Q: What does DFT (r2SCAN) give for oxygen at the Σ5 (001) twist grain boundary in face-centered cubic copper (A = 0.64 nm² per solute) (remark: not checked against measurements)?
A: The solute segregation energy at the fracture surface, lowest-energy site of both surfaces, relative to an interstitial site in bulk Cu (negative means attraction to the surface) is -2.30 eV.

Task: estimate the DFT (r2SCAN) result for B solute at the Cu(111)∥bcc-Ta(110) CSL interface (area per solute 0.78 nm², surface cell ratio 14:10, relative rotation 10.2°, residual Ta strain 3.1% / -2.7%) (remark: not checked against measurements; an idealized interface, with no sites tried inside the Ta; the conductor would break within itself first).
Answer: free-surface segregation energy from an interstitial site in bulk Cu (negative if bound), solute on the Cu fracture surface -0.34 eV

Task: estimate the DFT (r2SCAN) result for oxygen at the coincidence-site-lattice interface between copper (111) and tantalum-terminated rock-salt TaN(111) (one impurity atom per 0.72 nm², near-coincidence match of 13:9 surface cells, in-plane rotation 13.9°, misfit accommodated by straining TaN -2.3% and -2.3%) (remark: not checked against measurements; an idealized interface, with no sites tried inside the TaN; the partner has distorted; the conductor would break within itself first).
Answer: free-surface segregation energy from an interstitial site in bulk Cu (negative if bound), solute on the Cu fracture surface -1.89 eV